{"compound": "HBr-covered InP(110) (8.2 HBr/nm², initially bare)", "system": "in-plane supercell area: 1.47 nm2", "method": "r2SCAN+rVV10", "remark": "a rebuilt layer, which a real surface needn't reach", "pre-modification mean Bader charge, lifted surface In bonded to 3 added Br [e]": 0.87, "final mean Bader charge on lifted surface In with 3 bonds to added Br [e]": 1.28, "In–P bond length before modification, averaged over the intact back bonds of raised surface In bonded to 3 added Br [Å]": 2.509, "mean interatomic distance r(In–P) in the modified structure for intact back bonds of outward-displaced surface In coordinated by 3 added Br [Å]": 2.479}
{"compound": "initially pristine wurtzite-phase ZnO (10-10) after 1 O → 2 F exchange at 0.7 O per nm²", "system": "in-plane supercell area: 1.34 nm2", "method": "r2SCAN+rVV10", "⟨q_Bader⟩ before modification, surface Zn sites taking up 1 added F [e]": 1.27, "Q_Bader (mean, after modification) of surface Zn bonded to 1 added F [e]": 1.32, "mean Zn–O back-bond length before modification, for back bonds that stay intact, surface Zn bonded to 1 of the added F [Å]": 1.946, "post-modification average Zn–O back-bond distance (unbroken bonds) at surface Zn sites with 1 added F [Å]": 1.938}
{"compound": "initially bare rutile SnO2(110), after adsorbing 1.6 HCl per nm²", "system": "1.29 nm² cell", "method": "r2SCAN+rVV10", "remark": "sensitive to the slab's thickness", "⟨q_Bader⟩ before modification, surface Sn sites taking up 1 added Cl [e]": 2.53, "Q_Bader (mean, after modification) of surface Sn bonded to 1 added Cl [e]": 2.52, "mean Sn–O back-bond length before modification, for back bonds that stay intact, surface Sn bonded to 1 of the added Cl [Å]": 2.035, "post-modification average Sn–O back-bond distance (unbroken bonds) at surface Sn sites with 1 added Cl [Å]": 2.084}
{"compound": "RuAl(110) slab, initially bare, with O surface coverage of 23.9 atoms per square nanometre", "system": "in-plane supercell area: 1.00 nm2", "method": "r2SCAN+rVV10", "remark": "a rebuilt layer, which a real surface needn't reach; r2SCAN+rVV10's magnetism here may be an artefact", "pre-modification mean Bader charge, lifted surface Al bonded to 5 added O [e]": 2.16, "final mean Bader charge on lifted surface Al with 5 bonds to added O [e]": 2.59}
{"compound": "HBr-treated TiO2 anatase (101) (bare before treatment, 0.9 HBr/nm² adsorbed)", "system": "in-plane supercell area: 1.16 nm2", "method": "r2SCAN+rVV10", "⟨q_Bader⟩ before modification, surface O sites taking up 1 added H [e]": -1.04, "Q_Bader (mean, after modification) of surface O bonded to 1 added H [e]": -1.24, "mean O–Ti back-bond length before modification, for back bonds that stay intact, surface O bonded to 1 of the added H [Å]": 1.829, "post-modification average O–Ti back-bond distance (unbroken bonds) at surface O sites with 1 added H [Å]": 2.008}
{"compound": "AlN(10-10), with one NH2 on each top Al and one H on each top N, after adsorbing 6.5 HCl per nm²", "system": "in-plane supercell area: 0.93 nm2", "method": "r2SCAN+rVV10", "pre-modification mean Bader charge, lifted surface N bonded to 2 added H [e]": -1.55, "final mean Bader charge on lifted surface N with 2 bonds to added H [e]": -1.12}
{"compound": "α-SiO2(0001) (quartz, bare siloxane termination + 1.4 adsorbed HCl per nm²)", "system": "in-plane supercell area: 1.44 nm2", "method": "r2SCAN+rVV10", "remark": "a rebuilt layer, which a real surface needn't reach", "⟨q_Bader⟩ before modification, surface Si sites taking up 1 added Cl [e]": 3.35, "Q_Bader (mean, after modification) of surface Si bonded to 1 added Cl [e]": 3.30, "mean Si–O back-bond length before modification, for back bonds that stay intact, surface Si bonded to 1 of the added Cl [Å]": 1.607, "post-modification average Si–O back-bond distance (unbroken bonds) at surface Si sites with 1 added Cl [Å]": 1.610}
{"compound": "initially bare Si0.5Ge0.5(100), with buckled dimers (p(2×2)), after adsorbing 6.5 F per nm²", "system": "in-plane supercell area: 1.23 nm2", "method": "r2SCAN+rVV10", "remark": "a rebuilt layer, which a real surface needn't reach; one random arrangement of the alloy", "⟨q_Bader⟩ before modification, surface Si sites taking up 1 added F [e]": 0.04, "Q_Bader (mean, after modification) of surface Si bonded to 1 added F [e]": 0.99, "mean bond length before surface modification of the Si–Ge and Si–Si backbonds that stay unbroken (surface Si that binds 1 of the added F atoms) [Å]": 2.380, "average intact back-bond distance to Ge and Si on the modified surface, for surface Si coordinated by 1 added F [Å]": 2.401}